Si(100)-(2×1), with one H on each dimer atom, surface Si atom (bonded to 3 Si, and to Mg of the adsorbate; 0.1 Å above the adsorbate-free surface's top heavy atom) beside the adsorbed product of the step Si-H* + MgCp2 → Si-Mg(C5H5)* + CpH, coverage 0.85 per nm² by PBEsol ΔSCF on r²SCAN+rVV10 geometries (remark: its lab check passed, but had no case like this; the product may have lower forms) → core-level Si 2p3/2 binding energy (from the vacuum level of the adsorbate-free surface, calibrated to one measured line) 103.78 eV, core-level Si 2p3/2 binding-energy shift (relative to the substrate's own line) -0.22 eV
Zr–N bond breaking by HF$_{2}$⁻(aq) in the Zr(OH)$_{3}$-NH$_{2}$ cluster model of an oxidized Zr nitride surface, 3 additional explicit H₂O, etchant at 1 mol L⁻¹, path starting with binding of the new group at the metal center by ωB97M-V/SMD//B3LYP-D4 (remark: this method missed its lab check; the change with temperature is unreliable; the metal has fewer neighbors than in many solids, so may react far more easily than its film; the metal may hold too few waters; ωB97M-V's barriers on metals are below measured ones) → Gibbs energy barrier at 80 °C (largest rise from the reactants or any minimum reached first) 44.7 kJ/mol, log10 of the Eyring rate per bond in s⁻¹ (80 °C, 1 mol/L of etchant) 6.3
hydrogen interstitial (H_i) in amorphous In-Zn oxide with In:Zn = 2:1, 168-atom cell, configuration 4, Fermi energy at the conduction band edge, ½H$_{2}$ reference by DFT-r2SCAN (remark: a learned potential made the glass; not checked against measurements) → formation energy at the most stable site (charge +1) -1.82 eV, formation energy at the most stable site (charge -1, counting only the hydride at -1) 0.76 eV
methylated amorphous SiO$_{2}$ with 2.8 Si-CH$_{3}$/nm² and 1.4 OH/nm² (model of SiOCH), reaction O-H* + SiMe3(NEt2) → O-SiMe3* + HNEt2 (SiMe3(NEt2) = (diethylamino)trimethylsilane), 1.45 nm² supercell by ωB97M-V//r²SCAN+rVV10 (remark: r2SCAN+rVV10 missed its lab check on barriers; one patch of a glass that a learned potential made; the slab may have a lower form) → activation barrier (from the adsorbed state) 0.43 eV, transition-state energy (relative to the separated reactants) -0.46 eV
gas-phase fragmentation pathway [PtCl]⁻ → [Cl]⁻ + Pt by ωB97M-V//ωB97X-D3(BJ) (remark: not checked against measurements; unsure, as CCSD(T) disagrees; includes a large, rough spin-orbit shift; a ground state's spin is unsure) → dissociation energy at 0 K 1.85 eV
Ir(111) with 3.9 F/nm² on the terrace, etch step *IrF3 + *F → IrF4(g) (the Ir is an adatom, and takes F from the terrace), 1.02 nm² surface cell by RPBE//r²SCAN+rVV10 (remark: not checked against measurements; a higher saddle may lie on the way; the open-shell product is less sure) → overall barrier (largest rise from any state to a later one, desorption included) 1.35 eV
gas-phase reaction e + BN → N⁺ + B + 2e, parent molecule: boron mononitride by B2GP-PLYP-D3(BJ)//ωB97X-D3(BJ) (remark: not checked against measurements) → thermochemical threshold energy at 0 K 18.98 eV
Zn-substituted wurtzite AlN, 6.25% on cation sites, with 2.08% of N sites vacant to compensate, zero stress, single Al$_{45}$Zn$_{3}$N$_{47}$ SQS, homogeneous polarization switching via the nonpolar h-BN-like phase by DFT-r2SCAN (remark: not checked against measurements) → switching barrier 203.2 meV per formula unit, energy of the reversed state relative to the start, with the dopants left in place 2.5 meV per formula unit
amorphous form of InGaZnO$_{4}$, Ga atom (bonded to 5 O; 3.68 Å from the defect) at an O vacancy (charge +2; the missing O was bonded to 2 In and 1 Zn; nearest metals Zn at 2.1 Å, In at 2.2 Å, In at 2.4 Å, Ga at 3.1 Å and Ga at 3.4 Å) by HSE06 on r²SCAN geometries (remark: such values missed their lab check; a learned potential made the glass) → quadrupole coupling C_Q of ⁷¹Ga 16.1 MHz
monoclinic HfO$_{2}$ (P2$_{1}$/c), arsenic at an interstitial site (As$_{i}$), in the energetically most favorable arrangement on its migration route by DFT-PBEsol (remark: not checked against measurements) → relaxation volume (charge +3, Fermi level at the valence band top) 15.7 Å³, relaxation volume (charge +3, Fermi level at the conduction band bottom) 20.2 Å³
the reaction CH2NH2* → CH2* + NH2* on Co(0001) by RPBE//rev-vdW-DF2 (remark: not checked against measurements) → reaction energy (each species adsorbed separately) -0.08 eV
wz-GaN with a cation-site B concentration of 8.33%, film orientation (0001), 0% biaxial strain, Ga$_{44}$B$_{4}$N$_{48}$ simulation cell, one quasi-random structure by r²SCAN+rVV10 → effective coordination number of Ga 4.0, mean bond length of Ga 1.938 Å, effective coordination number of B 3.9, mean bond length of B 1.650 Å, effective coordination number of N 3.7, mean bond length of N 1.889 Å
gaseous Ta(OEt)5⁺, doublet, cation of: pentaethoxotantalum by ωB97X-D3(BJ) → shortest Ta-O distance (center to ligand) 1.841 Å, longest Ta-O distance (center to ligand) 2.316 Å, smallest O-Ta-O angle 77 degrees, largest O-Ta-O angle 178 degrees
gas-phase reaction Sc(SiH3)3 → Sc(SiH3)2 + SiH3 by r²SCAN-D4//PBE0-D3(BJ) (remark: not checked against measurements) → bond dissociation enthalpy at 298 K 203.9 kJ/mol
PH$_{3}$ on Mo/N-terminated β-Mo$_{2}$N(001) by rev-vdW-DF2 (remark: this method missed its lab check) → adsorption energy (negative if bound) -1.27 eV
activated complex of the gas-phase reaction in which Si$_{2}$Cl$_{6}$ silylates SiH$_{2}$Cl$_{2}$ to yield SiH$_{2}$ClSiCl$_{3}$ and SiCl$_{4}$, along the singlet reaction coordinate by ωB97X-D3(BJ) → Si-Cl distance (forming bond) 2.15 Å, Si-Cl Mayer bond order (forming bond) 0.85
hydroxylated wurtzite ZnO(0001), with 5.6 bridging OH per nm² by r²SCAN+rVV10 (remark: the slab has an unscreened polarization field; a thin slab's edges, which may be those of its other face) → valence band maximum relative to the vacuum level -4.22 eV, conduction band minimum relative to the vacuum level -2.65 eV
the gas-phase reaction Ru(C2H5)Cp(CO) + C6H5OH → RuH(OC6H5)(C2H5)Cp(CO), second reactant: a molecular model of a phenolic hydroxyl; surface modeled: an oxidised carbon mask, or a resist by ωB97X-D3(BJ) (remark: a species has a lower, rearranged form) → Hirshfeld charge on the Ru in the product 0.44 e
H-covered Ge(001)-2×1, with its top layer of Si, band of the antisymmetric stretch of H bonded to two Si (one mode per cell) at the reacting site after the step H* + H* → H2(g) (with both atoms from the first of two neighbouring top atoms that aren't dimerised (SiH-H and SiH-H); each site atom also has an outer H), cell area 2.6 nm² by r²SCAN+rVV10 (remark: the product may have lower forms) → harmonic wavenumber 1618 cm-1, harmonic wavenumber with D in place of H 1152 cm-1
short-circuited CoAl/BaTiO$_{3}$/CoAl (001) heterostructure with Co-terminated CoAl and with BaTiO$_{3}$ in the tetragonal P4mm phase, 16 cation planes thick, ending in TiO2 below and BaO above, CsCl-type CoAl strained to fit the film, abrupt single-domain model by PBEsol on r²SCAN+rVV10 geometries (remark: not checked against measurements) → energy difference between the polarities (polarized up minus down) 0.05 J/m²
Al-doped InGaZnO$_{4}$ (R3m, 6.25% of Zn sites, 7.7×10²⁰ cm⁻³), Ga/Zn layer-ordered crystal, periodic neutral dopants, pristine r2SCAN cell, no SOC by LAK on r²SCAN geometries (remark: the same calculation in HSE06 missed its lab check) → calculated change in the band gap on doping (between the host-like band edges) 0.038 eV
elementary step WCl$_{5}$* + SiI$_{3}$* → WCl$_{4}$* + SiClI$_{3}$* on Si-terminated tetragonal WSi$_{2}$(112) by harmonic transition-state theory on r²SCAN+rVV10//rev-vdW-DF2 (remark: the same calculation in rev-vdW-DF2 missed its lab check on barriers; a much lower path may exist; a reactant or product has no intact minimum; further bonds break past the saddle) → log10 of the forward rate constant in s⁻¹ (200 °C, per site at unit coverages) -2.3, log10 of the forward rate constant in s⁻¹ (300 °C, per site at unit coverages) 0.3, log10 of the forward rate constant in s⁻¹ (400 °C, per site at unit coverages) 2.2
gas-phase dissociative ionization e⁻ + GeF4(SMe2) → GeF3(SMe2) + F⁺ + 2 e⁻ by r²SCAN-D4//ωB97X-D3(BJ) (remark: not checked against measurements) → thermochemical threshold energy at 0 K 22.47 eV
Mo(110) precovered with 0.5 ML O in threefold hollow sites (2×1), with 3.6 F/nm² then adsorbed, 1.12 nm² surface cell by r²SCAN+rVV10 (remark: this method missed its lab check on level shifts) → work function 5.74 eV, change in work function from the unmodified surface 0.56 eV